Calculated properties

* Ti3Nb (Amm2): WC (remark: doubtful: it includes the strain energy of another functional's geometry) enthalpy of formation 0.05 eV/atom
* cubic ScCdNi4 (F-43m, #216): DFT-PBEsol enthalpy of formation -0.39 eV/atom
* Na2AlGaTe4 (I-42m): SevenNet-l3i5+D3(BJ) (machine-learned potential) enthalpy of formation -0.65 eV/atom
* orthorhombic WHfO4 (Imm2, #44): DFT-r2SCAN enthalpy of formation -2.46 eV/atom
* Sn3SSe5 (P3m1): DFT (LDA) enthalpy of formation -0.36 eV/atom
* CuHg2GaS4 (I-4): vdW-DF-cx enthalpy of formation -0.52 eV/atom
* rhombohedral In3Ga2P3Bi2 (R3m, #160): MACE-MPA-0 (machine-learned potential) enthalpy of formation -0.10 eV/atom
* defect chalcopyrite CdAl2S4: PET-OMat-S (machine-learned potential) enthalpy of formation -0.98 eV/atom
* hexagonal ordered Hf1.5Ti0.5CN (P-6m2, #187): r²SCAN+rVV10 enthalpy of formation -1.40 eV/atom
* rhombohedral LaSc3O6 (R3, #146): vdW-DF-C09 (remark: doubtful: it includes the strain energy of another functional's geometry) enthalpy of formation -3.83 eV/atom
* rhombohedral NbMo2C2 (R-3m, #166): SG4 enthalpy of formation -0.34 eV/atom
* trigonal TiPtS3Se (P3m1, #156): DFT-r2SCAN (remark: doubtful: it includes the strain energy of another functional's geometry) enthalpy of formation -0.61 eV/atom
* trigonal CsGeTlCl6 (P312, #149): r²SCAN+SOC enthalpy of formation -1.19 eV/atom
* orthorhombic Y2Ru2Ga (Immm, #71): DFT (LDA) (remark: doubtful: it includes the strain energy of another functional's geometry) enthalpy of formation -0.45 eV/atom
* orthorhombic FrPtO2 (Cmcm, #63): DFT-PBEsol enthalpy of formation -0.93 eV/atom
* Ag2Cu3 (C2/m): DFT-r2SCAN enthalpy of formation 0.12 eV/atom